Calculated properties

At the r²SCAN level, Zr$_{2}$ON$_{2}$ [P1] shows an average Bader charge of Zr of 2.46 e, an average Bader charge of O of -1.41 e and an average Bader charge of N of -1.75 e.

At the r²SCAN level, YRu2B2 [I4/mmm] shows an average Bader charge of Y of 1.83 e, an average Bader charge of Ru of -0.58 e and an average Bader charge of B of -0.34 e.

According to r²SCAN, La2NiPdAs2 [P-6m2] has an average Bader charge of La of 1.61 e, an average Bader charge of Ni of -0.37 e, an average Bader charge of Pd of -0.68 e and an average Bader charge of As of -1.08 e.

At the r²SCAN level, Cu$_{3}$Ba$_{2}$As$_{4}$ [Ibam] shows an average Bader charge of Ba of 1.33 e, an average Bader charge of Cu of 0.13 e and an average Bader charge of As of -0.76 e.

At the r²SCAN+U level, Pu$_{3}$Rb$_{4}$O$_{10}$ [P2$_{1}$/c] shows an average Bader charge of Rb of 0.85 e, an average Bader charge of Pu of 2.59 e and an average Bader charge of O of -1.12 e.

According to r²SCAN+rVV10, Ba$_{2}$AsS$_{3}$Br [Pnma] has an average Bader charge of Ba of 1.51 e, an average Bader charge of As of 0.73 e, an average Bader charge of S of -0.99 e and an average Bader charge of Br of -0.79 e.

According to r²SCAN, PdIrZrSc [F-43m] has an average Bader charge of Sc of 1.62 e, an average Bader charge of Zr of 1.68 e, an average Bader charge of Ir of -2.10 e and an average Bader charge of Pd of -1.19 e.

At the r²SCAN level, Ti$_{2}$Bi$_{2}$Sr$_{2}$OF$_{2}$ [I4/mmm] shows an average Bader charge of Sr of 1.58 e, an average Bader charge of Bi of -1.39 e, an average Bader charge of Ti of 1.40 e, an average Bader charge of O of -1.41 e and an average Bader charge of F of -0.88 e.

At the r²SCAN level, ZnAg$_{3}$La$_{3}$ [C2/m] shows an average Bader charge of La of 1.29 e, an average Bader charge of Ag of -1.14 e and an average Bader charge of Zn of -0.44 e.

According to r²SCAN, In$_{2}$Cu$_{4}$MnTi [P4/mmm] has an average Bader charge of Ti of 1.30 e, an average Bader charge of Mn of 0.66 e, an average Bader charge of Cu of -0.52 e and an average Bader charge of In of 0.05 e.

According to r²SCAN, Fe2Rh [P-3m1] has an average Bader charge of Fe of 0.39 e and an average Bader charge of Rh of -0.78 e.

At the r²SCAN+U level, NpCaKBr$_{6}$ [P-31c] shows an average Bader charge of K of 0.87 e, an average Bader charge of Ca of 1.57 e, an average Bader charge of Np of 2.01 e and an average Bader charge of Br of -0.74 e.

According to r²SCAN+U, NpYPb$_{2}$O$_{6}$ [P2$_{1}$/c] has an average Bader charge of Pb of 1.35 e, an average Bader charge of Y of 2.25 e, an average Bader charge of Np of 2.67 e and an average Bader charge of O of -1.27 e.

According to r²SCAN, Hf$_{3}$Ge [P4$_{2}$/n] has an average Bader charge of Hf of 0.69 e and an average Bader charge of Ge of -2.08 e.

At the r²SCAN level, Pt$_{5}$Co$_{4}$ [I4/mmm] shows an average Bader charge of Co of 0.44 e and an average Bader charge of Pt of -0.35 e.

According to r²SCAN, CsSrN$_{9}$ [C2/c] has an average Bader charge of Cs of 0.89 e, an average Bader charge of Sr of 1.68 e and an average Bader charge of N of -0.29 e.

At the r²SCAN level, Ga$_{2}$Ir$_{2}$CoMn$_{2}$V [P-4m2] shows an average Bader charge of V of 0.91 e, an average Bader charge of Mn of 0.63 e, an average Bader charge of Co of -0.01 e, an average Bader charge of Ir of -1.47 e and an average Bader charge of Ga of 0.39 e.

At the r²SCAN level, SnMn$_{3}$Zr$_{2}$ [P6$_{3}$/mmc] shows an average Bader charge of Zr of 1.14 e, an average Bader charge of Mn of -0.37 e and an average Bader charge of Sn of -1.17 e.

According to r²SCAN, Cr$_{4}$CaS$_{8}$ [R-3m] has an average Bader charge of Ca of 1.56 e, an average Bader charge of Cr of 1.40 e and an average Bader charge of S of -0.90 e.

At the r²SCAN level, Au$_{3}$Pd$_{4}$Nb [I4/mmm] shows an average Bader charge of Nb of 1.58 e, an average Bader charge of Pd of -0.18 e and an average Bader charge of Au of -0.29 e.

At the r²SCAN+rVV10 level, Bi$_{3}$EuO$_{4}$Cl$_{3}$ [I4mm] shows an average Bader charge of Eu of 1.78 e, an average Bader charge of Bi of 1.84 e, an average Bader charge of O of -1.26 e and an average Bader charge of Cl of -0.75 e.

At the r²SCAN+rVV10 level, Pu$_{2}$NiRbSe$_{4}$ [Cmcm] shows an average Bader charge of Rb of 0.80 e, an average Bader charge of Ni of 0.35 e, an average Bader charge of Pu of 1.67 e and an average Bader charge of Se of -1.12 e.

According to r²SCAN, SnIn$_{3}$Au$_{4}$Sr$_{2}$ [P-4m2] has an average Bader charge of Sr of 1.46 e, an average Bader charge of Au of -1.08 e, an average Bader charge of In of 0.39 e and an average Bader charge of Sn of 0.23 e.

According to r²SCAN, SrBa$_{2}$Ge$_{12}$O$_{27}$ [C2] has an average Bader charge of Ba of 1.71 e, an average Bader charge of Sr of 1.74 e, an average Bader charge of Ge of 2.51 e and an average Bader charge of O of -1.31 e.